Simulation summary

[PBEsol] V2CrW3Pt6 [C2/m] (remark: not the ground state): avg. distance from V to its 12 NNs = 2.734 Å, avg. distance from Cr to its 12 NNs = 2.731 Å
[r2SCAN] NbVB8 [C2/m]: avg. distance from V to its 12 NNs = 2.257 Å, avg. distance from Nb to its 12 NNs = 2.300 Å